Calculated properties

Calculations on a freestanding (100)-oriented ZrO₂ thin film 6 cation layers thick, cut from the ferroelectric orthorhombic Pca2_1 phase (polar axis c, 1×2 cell, bare, doped with 1 Al for Zr and 1 F for O per 51 Å² cell, dopants in the middle layers) with LDA on r²SCAN+rVV10 geometries (remark: not checked against measurements; the doped film is only metastable) yield an incorporation energy per Al (corundum-type α-Al2O3 and HF → monoclinic ZrO₂ and H₂O) of 0.021 eV per Al and an absolute change in vacuum-level offset upon doping of 0.05 eV.